DFT results

Ga2In2P3As in P1, No. 1, neutral gallium-site vacancy (site 4 of 4), 32-atom cell, from the pure elements
functional: r²SCAN
remark: doubtful
E_f: 3.98 eV

CuAgSb in P4/nmm, No. 129, silicon at the antimony position, 1 in 8
functional: HSE06
density of states within about 0.4 eV of the Fermi energy: 0.270 states/eV per atom

NbNa3Se4 in I-43m, No. 217, neutral niobium-on-sodium antisite defect, 32-atom cell
functional: HSE06
theoretical max. energy gap near E_F: 0.624 eV
theoretical highest occupied to lowest unoccupied eigenvalue gap: 0.405 eV
M_tot per cell: 2 μ_B
largest local magnetic moment (spin contribution): 1.140 μ_B

Ag2Nb3 in I4/mmm, No. 139, (110)-oriented surface, 4.7 Å film
functional: HSE06
WF: 4.29 eV

CrNb2Ta2N5 in I4mm, No. 107
functional: MACE-MPA-0 (machine-learned potential)
remark: not the ground state
lowest q = 0 optical phonon frequency ν_opt (minus sign if imaginary): 54.24 1/cm

Ti2CrTe4, film with its surfaces parallel to the (110) planes, about 7 Å thick (on the ordered crystal's own axes)
functional: r²SCAN
magnetic moment per atom: 0.86 μB per atom

SnGeTe3 in Ima2, No. 46, (010)-oriented surface, 18.9 Å film
functional: PBEsol
remark: doubtful
density of states within about 0.2 eV of the Fermi energy: 0.212 states/eV per atom

AlGaSb2 in Pca2_1, No. 29, (110)-oriented surface, 10.6 Å film
functional: rev-vdW-DF2
IP: 4.54 eV

Co4NiCu in P3m1
functional: r²SCAN
theoretical bandgap energy: 0.00 eV

Cu2GeTe3 (copper germanium telluride) in Cc, No. 9, bismuth at the germanium position, 1 in 6
functional: HSE06
substitution energy: 0.72 eV

Zn4Cd2S5Se in Pm, No. 6, bismuth at the cadmium position (next to 4 S), 1 in 4
functional: LDA
remark: doubtful
M_tot per cell: 0.152 μ_B
largest local magnetic moment (spin contribution): 0.035 μ_B

ZnRh3Ca2 in R-3m, No. 166, neutral calcium-site vacancy, 24-atom cell
functional: r²SCAN
density of states within about 0.4 eV of the Fermi energy: 0.919 states/eV per atom

magnesium aluminate spinel in Fd-3m, No. 227, nickel at the magnesium position, 1 in 8
functional: HSE06
remark: doubtful: it includes the strain energy of another functional's geometry
substitution energy: 3.23 eV

Zn4Cu4Au in I4/mmm, No. 139
functional: WC
density of states within about 0.4 eV of the Fermi energy: 0.268 states/eV per atom

CuBa2P2O8 in C2/m, No. 12, (001)-oriented surface, 19.8 Å film
functional: SevenNet-0 (machine-learned potential)
remark: not the ground state
surface formation energy: 0.31 J/m^2

InBi3S6 in Cmc2_1, No. 36, neutral bismuth-on-indium antisite defect, 40-atom cell, from the pure elements
functional: r²SCAN
E_f: 1.46 eV

GaMgSrGe2 in I-4m2, No. 119
functional: PET-MAD-S 1.6 (machine-learned potential)
Voigt–Reuss–Hill shear modulus: 22.97 GPa
Young's modulus (Voigt–Reuss–Hill average): 59.84 GPa
C11: 90.98 GPa
C12: 21.38 GPa
C13: 35.28 GPa
C33: 89.47 GPa

Zn5Pd4Hf in P4/mmm, No. 123, (101)-oriented surface, 6.0 Å film
functional: PBEsol
density of states within about 0.2 eV of the Fermi energy: 0.548 states/eV per atom

Au2Ca2Ba in Cmc2_1, No. 36
functional: r²SCAN
a: 4.392 Å
unit-cell edge length b: 14.82 Å
c-axis length: 9.749 Å
D_calc: 6.401 g cm⁻³
avg. NN distance r_NN: 3.078 Å
separation of the closest pair of atoms: 2.981 Å

HfScSb in P4/nmm, No. 129, germanium at the antimony position, 1 in 8
functional: r²SCAN
a: 4.187 Å
c-axis length: 7.725 Å
average nearest-neighbor distance at the 9-coordinate dopant site: 2.903 Å
volume change per atom: -1.188 %

La6As2SbBi3 in P-1, No. 2, tellurium at the bismuth position (site 2 of 2), 1 in 9
functional: LDA
density of states within about 0.4 eV of the Fermi energy: 0.199 states/eV per atom

ZnHgSTe in P6_3mc, No. 186, arsenic at the tellurium position, 1 in 8
functional: HSE06
theoretical max. energy gap near E_F: 0.506 eV
theoretical highest occupied to lowest unoccupied eigenvalue gap: 0.000 eV

α-silver gallium oxide
functional: SevenNet-0 (machine-learned potential)
C44: 14.21 GPa
Poisson's ratio (Voigt–Reuss–Hill average): 0.360

GaZrSe in P4/nmm, No. 129, neutral gallium self-interstitial, 24-atom cell, from the pure elements
functional: r²SCAN
E_f: 0.71 eV